compound & space group & functional & reflectance at a wavelength of 450 nm [%] & reflectance at a wavelength of 550 nm [%] & reflectance at a wavelength of 633 nm [%] & reflectance at a wavelength of 650 nm [%] \\
\hline
ScAgAuAl & F-43m & r2SCAN meta-GGA & 43 & 53 & 55 & 56 \\
TiPdAg & I4mm, tetragonal & r2SCAN meta-GGA & 45 & 45 & 48 & 47 \\
NbNi4Ge2 & P42/mnm & r2SCAN meta-GGA & 49 & 52 & 56 & 56 \\
SrCu2Ga & R-3m, rhombohedral & r2SCAN meta-GGA & 51 & 56 & 72 & 73 \\
Ti5NbC6 & C2/m, monoclinic & r2SCAN meta-GGA & 47 & 45 & 46 & 46 \\
Zr4TiN5 & I4/m, tetragonal & r2SCAN meta-GGA & 61 & 83 & 89 & 90 \\
Fe5AlSi4 & P4/mmm, tetragonal & r2SCAN meta-GGA & 44 & 48 & 45 & 44 \\
Nb6Mo5Ru & Immm & r2SCAN meta-GGA & 56 & 59 & 62 & 62 \\
SrCoNiAs2 & I-4m2, tetragonal & r2SCAN meta-GGA & 30 & 40 & 52 & 53 \\
YPd & Cmcm & r2SCAN meta-GGA & 44 & 52 & 54 & 55 \\
CaNi4B & P6/mmm & r2SCAN meta-GGA & 54 & 56 & 58 & 59 \\
ScMgZn2 & P63/mmc, hexagonal & r2SCAN meta-GGA & 44 & 51 & 53 & 53 \\